First-principles data

compound; case; functional; remark; energy of the transition state less that on the clean surface, both relative to the gas [eV]
reaction SiHCl₃* → SiCl₃* + H* on Si-terminated Mo₃Si(110) precovered with 3.7 PF₃ per nm²; surface cell area 1.35 nm²; RPBE//rev-vdW-DF2; "it binds differently on the clean surface; the clean surface's value is doubtful"; 1.09
F transfer to the surface (MoF₅* → MoF₄* + F*) on the Si-terminated (112) slab of tetragonal MoSi₂ with a preadsorbed Cl layer of 6.5 atoms nm⁻²; surface cell area 1.24 nm²; RPBE//rev-vdW-DF2; "the surface itself rearranges; the layer rearranges into a higher form than its reference, and a lower one may exist; may include a further rebuilding of the surface; it binds differently on the clean surface"; 2.82
scission of Ti(C₆H₆)₂* into Ti(C₆H₆)* and C₆H₆* on Si-terminated TiSi₂ (111) in the C54 structure, precovered with 7.7 CH₃ per nm²; surface cell area 1.82 nm²; RPBE//rev-vdW-DF2; "the surface itself rearranges; it binds differently on the clean surface; the clean surface's value is doubtful"; 1.65
reaction NiCl2* + Si* → NiCl* + SiCl* on Ni-terminated δ-Ni2Si(100) (axes b < a < c) precovered with 13.4 Si per nm²; surface cell area 1.05 nm²; r2SCAN+rVV10//rev-vdW-DF2; "the same calculation in rev-vdW-DF2 missed its lab check on clean surfaces' barriers; the clean surface's value is doubtful; the barrier may be too low, as DFT didn't follow the whole path"; 0.85
the reaction AlCl3* → AlCl2* + Cl* on Al-terminated Al3Ta(110) precovered with 15.1 F per nm²; 1.4 nm² cell; r2SCAN+rVV10//rev-vdW-DF2; "the same calculation in rev-vdW-DF2 missed its lab check on clean surfaces' barriers; the surface itself rearranges; counts from the reactant's rearranged layer; the search may have missed a lower arrangement of the layer; may include a further rebuilding of the surface; it binds differently on the clean surface"; 0.38
the reaction RhF6* → RhF5* + F* on Rh(111) precovered with 5.0 C2H5 per nm²; 1.01 nm² cell; optB88-vdW//rev-vdW-DF2; "the same calculation in rev-vdW-DF2 missed its lab check on clean surfaces' barriers; it binds differently on the clean surface"; 0.28
reaction Ir(C2H4)2(Cp)* + O* → Ir(cyclo[CCHCHCHCH])(C2H4)2* + OH* on Ir(211) precovered with 7.7 O per nm²; surface cell area 1.82 nm²; rev-vdW-DF2; "this method missed its lab check on clean surfaces' barriers; the barrier may be too high, as the path starts above the reactants' lowest state; it binds differently on the clean surface; the clean surface's cell may differ in width"; 3.36
H₂(ads) → 2 H(ads) on Al/Ir-terminated IrAl(110), H precoverage 11.7 nm⁻²; surface cell area 1.02 nm²; RPBE//rev-vdW-DF2; "the clean surface's value is doubtful; it binds differently on the clean surface"; 0.96
the reaction Al(C2H5)3* → Al(C2H5)2* + C2H5* on Al-terminated θ-CuAl2(001) precovered with 1.1 hfac per nm²; 1.83 nm² cell, hfac: hexafluoroacetylacetonate; r2SCAN+rVV10//rev-vdW-DF2; "the same calculation in rev-vdW-DF2 missed its lab check on clean surfaces' barriers; the surface itself rearranges; the clean surface's cell may differ in width"; 0.16
step CH₃CH(CH₃)OH* → CH₃CH(CH₃)O* + H* on p-cymene-precovered Ru(0001) (0.6 p-cymene/nm²); 1.59 nm² cell, cymene: p-cymene; RPBE//rev-vdW-DF2; the clean surface's cell may differ in width; 0.06
adsorbed SiHCl₃ → adsorbed SiCl₃ + adsorbed H on Co/Si-terminated CoSi(100) bearing 1.3 iPr-amd ligands per nm²; 1.56 nm² cell, iPr-amd: N,N'-diisopropylacetamidinate; r2SCAN+rVV10//rev-vdW-DF2; "the same calculation in rev-vdW-DF2 missed its lab check on clean surfaces' barriers; the slab's lower magnetic state isn't used; it binds differently on the clean surface; the clean surface's cell may differ in width; the clean surface's value is doubtful"; 1.22
surface reaction CoCl₂* + H* ⟶ CoCl* + HCl* over Si-terminated CoSi₂(111) with 10.8 nm⁻² of preadsorbed H; surface cell area 1.12 nm²; RPBE//rev-vdW-DF2; "the layer rearranges into a higher form than its reference, and a lower one may exist; the clean surface's value is doubtful; the barrier may be too low, as DFT didn't follow the whole path"; 0.57